Compound  Symmetry  System  Functional  Remark  Result
4H-SiC  -  interstitial Cu atom (Cuᵢ), in the lowest form on its migration path  HSE06  a rival form or path lies close; not checked against measurements  lowest principal value of the elastic dipole (positive if it expands the crystal) (charge +1, Fermi level at the valence band top) 11.8 eV; middle principal value of the elastic dipole (positive if it expands the crystal) (charge +1, Fermi level at the valence band top) 16.2 eV; highest principal value of the elastic dipole (positive if it expands the crystal) (charge +1, Fermi level at the valence band top) 16.2 eV
m-HfO₂  -  C on the O site paired with C on the O site (C_O–C_O), in its lowest form at each charge  HSE06  the supercell may bias an open shell's anisotropy; not checked against measurements  lowest principal value of the elastic dipole (positive if it expands the crystal) (charge +1, Fermi level at the valence band top) -1.9 eV; middle principal value of the elastic dipole (positive if it expands the crystal) (charge +1, Fermi level at the valence band top) 1.9 eV; highest principal value of the elastic dipole (positive if it expands the crystal) (charge +1, Fermi level at the valence band top) 7.9 eV
beta-Ga₂O₃  C2/m, No. 12  Cu on the Ga site (Cu_Ga), in its lowest form at each charge  DD-r2SCAN  the supercell may bias an open shell's anisotropy; not checked against measurements  lowest principal value of the elastic dipole (positive if it expands the crystal) (charge +1, Fermi level at the valence band top) -1.0 eV; middle principal value of the elastic dipole (positive if it expands the crystal) (charge +1, Fermi level at the valence band top) 1.0 eV; highest principal value of the elastic dipole (positive if it expands the crystal) (charge +1, Fermi level at the valence band top) 2.1 eV
alpha-Al₂O₃  -  Si on the Al site paired with an O vacancy defect (Si_Al–v_O), in its lowest form at each charge  DD-r2SCAN  not checked against measurements  lowest principal value of the elastic dipole (positive if it expands the crystal) (charge +1, Fermi level at the valence band top) -10.4 eV; middle principal value of the elastic dipole (positive if it expands the crystal) (charge +1, Fermi level at the valence band top) -6.7 eV; highest principal value of the elastic dipole (positive if it expands the crystal) (charge +1, Fermi level at the valence band top) 0.8 eV
monoclinic ZrO2  P21/c  interstitial O, in its lowest form at each charge  HSE06  not checked against measurements  lowest principal value of the elastic dipole (positive if it expands the crystal) (charge +2, Fermi level at the valence band top) 3.3 eV; middle principal value of the elastic dipole (positive if it expands the crystal) (charge +2, Fermi level at the valence band top) 7.9 eV; highest principal value of the elastic dipole (positive if it expands the crystal) (charge +2, Fermi level at the valence band top) 10.0 eV
diamond cubic Si  Fd-3m  interstitial C next to interstitial H, in its lowest form at each charge  HSE06  -  lowest principal value of the elastic dipole (positive if it expands the crystal) (charge 0) -4.1 eV; middle principal value of the elastic dipole (positive if it expands the crystal) (charge 0) 5.5 eV; highest principal value of the elastic dipole (positive if it expands the crystal) (charge 0) 15.2 eV
β-Si₃N₄  P6₃/m, No. 176  interstitial H atom (Hᵢ), in its lowest form at each charge  r2SCAN  not checked against measurements  lowest principal value of the elastic dipole (positive if it expands the crystal) (charge +1, Fermi level at the valence band top) 1.5 eV; middle principal value of the elastic dipole (positive if it expands the crystal) (charge +1, Fermi level at the valence band top) 4.0 eV; highest principal value of the elastic dipole (positive if it expands the crystal) (charge +1, Fermi level at the valence band top) 4.0 eV
α-quartz SiO2  P3221  Pd on Si's site, in its lowest form at each charge  DD-r2SCAN  the spin is unsure; the supercell may bias an open shell's anisotropy; not checked against measurements  lowest principal value of the elastic dipole (positive if it expands the crystal) (charge 0) -5.8 eV; middle principal value of the elastic dipole (positive if it expands the crystal) (charge 0) 3.1 eV; highest principal value of the elastic dipole (positive if it expands the crystal) (charge 0) 7.3 eV
wurtzite GaN  P63mc  Li on Ga's site next to O on N's site, in its lowest form at each charge  HSE06  not checked against measurements  lowest principal value of the elastic dipole (positive if it expands the crystal) (charge 0) -0.6 eV; middle principal value of the elastic dipole (positive if it expands the crystal) (charge 0) 3.3 eV; highest principal value of the elastic dipole (positive if it expands the crystal) (charge 0) 3.8 eV